Task: estimate the optB88-vdW//rev-vdW-DF2 result for the reaction MoH* → Mo* + H* on Mo(321) (remark: this method puts whole depositions too far uphill).
Answer: reaction energy at infinite separation of the adsorbed species -0.10 eV

Task: estimate the DFT (r2SCAN) result for an O atom (bonded to 1 In, 1 Ga and 1 Zn; 2.99 Å from the defect) at an O vacancy (charge 0; the missing O was bonded to 2 In, 1 Ga and 1 Zn; nearest metals Ga at 1.5 Å, Zn at 1.8 Å, In at 2.0 Å, In at 2.5 Å and Zn at 3.3 Å) in a-InGaZnO₄ (cooling rate 3 K/ps) (remark: such values missed their lab check; a learned potential made the glass).
Answer: ¹⁷O C_Q 5.78 MHz and η (EFG) 0.62

Q: What does transition-state theory on HSE06-D3(BJ)//r²SCAN+rVV10 give for benzotriazole adsorbed on methylated amorphous SiO2 (a model of SiOCH), with 2.8 Si-CH3 and 1.4 OH per nm² (1.45 nm² cell) (remark: not checked against measurements; one patch of a glass that a learned potential made; the slab may have a lower form)?
A: The E_a(molecular desorption, 250 °C) in the Arrhenius rate law is 0.92 eV, the common logarithm of k_des in s⁻¹ for the molecularly adsorbed species leaving intact at 150 °C is 6.7, the common logarithm of k_des in s⁻¹ for the molecularly adsorbed species leaving intact at 250 °C is 8.8, the common logarithm of k_des in s⁻¹ for the molecularly adsorbed species leaving intact at 350 °C is 10.2 and the common logarithm of k_des in s⁻¹ for the molecularly adsorbed species leaving intact at 450 °C is 11.2.

Q: What does optB88-vdW//rev-vdW-DF2 give for the reaction RuH(PF2)(PF3)2* → RuH(PF2)(PF3)* + PF3* on Ru(0001) (remark: the same calculation in rev-vdW-DF2 missed its lab check; an earlier saddle may be higher)?
A: The barrier height from the adsorbed reactant to the transition state is 0.67 eV.

Q: What does DFT (r2SCAN) give for SiC in F4̄3m (under [100] uniaxial tensile stress)?
A: The length of the most stretched Si–C bond at 27.5% tensile strain is 2.052 Å, the length of the most stretched Si–C bond at 30% tensile strain is 2.074 Å, the length of the most stretched Si–C bond at 32.5% tensile strain is 2.096 Å, the length of the most stretched Si–C bond at 35% tensile strain is 2.115 Å, the length of the most stretched Si–C bond at 37.5% tensile strain is 2.136 Å and the length of the most stretched Si–C bond at 40% tensile strain is 2.151 Å.

Task: estimate the DFT (r2SCAN) result for (111) cleavage through a layer of substitutional Cr on Cu sites in Cu in Fm3̄m (Cr areal density 4.52 nm⁻², i.e. 1 per 4 in-plane primitive cells, uncharged cell, interlayer spacing 2.06 Å at the cut).
Answer: energy per unit area to pull the two half-crystals rigidly apart by 0.25 Å 0.275 J m⁻², energy per unit area to pull the two half-crystals rigidly apart by 0.45 Å 0.689 J m⁻², energy per unit area to pull the two half-crystals rigidly apart by 0.5 Å 0.799 J m⁻², energy per unit area to pull the two half-crystals rigidly apart by 0.65 Å 1.123 J m⁻², energy per unit area to pull the two half-crystals rigidly apart by 0.9 Å 1.611 J m⁻² and energy per unit area to pull the two half-crystals rigidly apart by 1.4 Å 2.313 J m⁻²

Task: estimate the PBE0-D3(BJ)//ωB97X-D3(BJ) result for gaseous GaMe(OtBu) (name: (tert-butoxo)(methyl)gallium) (remark: not checked against measurements).
Answer: ionization energy without geometry relaxation 7.28 eV, adiabatic ionization energy (AIE) 6.27 eV, EA (vertical) 0.90 eV, electron affinity E(optimized neutral) − E(optimized anion) 1.33 eV and anion vertical detachment energy 1.59 eV

Q: What does optB88-vdW//rev-vdW-DF2 give for SiCl4 adsorbed on Si-terminated HfSi(210) (axes b < c < a) (remark: the same calculation in rev-vdW-DF2 missed its lab check on binding energies)?
A: The harmonic Gibbs free energy of adsorption at 10 Pa and 200 °C is 0.46 eV, the harmonic Gibbs free energy of adsorption at 10 Pa and 300 °C is 0.69 eV and the harmonic Gibbs free energy of adsorption at 10 Pa and 400 °C is 0.92 eV.

Q: What does DFT (r2SCAN) give for H_i in a-In-Ga-O (In:Ga = 1:1) (charge -1, hydroxyl O bonded to Ga at 2.01 Å and In at 2.13 and 2.44 Å, next O at 1.77 Å from H) (remark: a learned potential made the glass; this method's wavenumbers just missed their lab check)?
A: The harmonic O–H bond-stretching wavenumber is 3330 cm⁻¹, the length of the O–H bond is 0.982 Å and the q_Bader(H) is 0.59 e.

Q: What does hybrid DFT (HSE06) give for V_O near the a-SiO₂/a-InGaZnO₄ interface (interface 2, depth 1.5 Å into a-SiO₂, 2 silicon neighbors) (remark: one site in one model; this method missed its lab check)?
A: The isotropic 29Si hyperfine splitting constant of the atom bearing the most spin density, in the +1 charge state is -988.6 MHz.

Task: estimate the optB88-vdW//rev-vdW-DF2 result for the IrF₆* + B* → IrF₅* + BF* step on the (211) surface of Ir (remark: this method puts whole depositions too far uphill).
Answer: reaction energy at infinite separation of the adsorbed species -2.51 eV

Task: estimate the DFT-PBEsol result for the band of the Si-O stretch of OH bonded to Si (one mode per cell) at the reacting site before the step O-H* + SiMe3(NMe2) → O-SiMe3* + HNMe2 on OH/H-terminated Si(100)-(2×1) (one of each per dimer, all OH on the same side of the dimer row) (1.2 nm² per periodic cell).
Answer: average length of the stretching bonds 1.677 Å

Q: What does PBEsol on rescaled r²SCAN geometries give for an isolated 1.89 nm thick (110) slab of AlRh in Pm3̄m (9 monolayers)?
A: The DOS at E_F is 0.278 states/(eV atom).

Q: What does DFT (r2SCAN) give for an O vacancy holding one H (charge 0; as H on metal; the missing O was bonded to 3 Ga; nearest metals Ga at 1.8 Å, Ga at 1.9 Å, Ga at 2.3 Å, Ga at 2.9 Å and Ga at 3.3 Å) in amorphous Ga-Zn-O with Ga:Zn = 5:1 (remark: not checked against measurements; a learned potential made the glass; this form is never the stable one in HSE06)?
A: The square root of the second central moment of the full EPR spectrum due to In, Ga and H hyperfine interactions is 70.1 mT, the standard deviation of the complete electron paramagnetic resonance line shape from hyperfine coupling to all indium, gallium and hydrogen nuclei but the single largest contributor is 25.6 mT and the spin delocalization (participation ratio, fraction of the ~170-atom cell) is 0.043.

Task: estimate the DFT (r2SCAN) result for silicon dangling bond with two Si neighbors and one O neighbor, near the interface between Si(001) and HfO₂ (0.6 Å into the Si from interface 2, the lower (001) face of Si against HfO2, total charge +1, reaction: Si-H + H on an anion → bare Si + H2) (remark: one path at one site in one model; the same calculation in HSE06 missed its lab check).
Answer: activation energy of the reverse reaction 0.05 eV

Q: What does DFT (r2SCAN) give for a Ga atom (bonded to 4 O at 1.80 to 1.95 Å) in amorphous In-Ga-Zn oxide (In:Ga:Zn = 3:1:2) (defect-free, quenched sample 7) (remark: such values missed their lab check; a learned potential made the glass)?
A: The ⁷¹Ga C_Q is 22.5 MHz and the η (EFG) is 0.56.